First-principles data

AuGeSb [F-43m], +2% uniaxial strain along [110] | WC | density of states within about 0.2 eV of the Fermi level 0.284 states/eV per atom | mean Fermi velocity 7.921 10⁵ m/s
Pb4Hg2Se5Te [P-3m1] | DFT-LDA | volume 26.1 Å³ per atom